With DFT (r2SCAN), we obtain for chalcopyrite magnesium silicon nitride (I-42d) a mean electronic relative permittivity of 4.167.
Calculations on Ba<sub>2</sub>SnTiO<sub>6</sub> (Fm-3m) (-2% biaxial strain in the (001) plane) with PET-OMat-S+D3(BJ) (machine-learned potential) yield an energy relative to the unstrained cell of 10.89 meV/atom and a mean in-plane stress, positive in tension of -6.708 GPa.
Calculations on YSc<sub>2</sub>AlN<sub>4</sub> (R3m) with optB86b-vdW yield a calculated band gap of 0.21 eV.
With DFT (PBE), we obtain for TiMo<sub>2</sub> (I4/mmm) a density of 8.373 g/cm³, a mean distance to the nearest neighbour of 2.707 Å, a lattice constant a of 3.146 Å, a lattice constant c of 9.606 Å and a mean distance from the Ti site to its 8 nearest neighbours of 2.777 Å.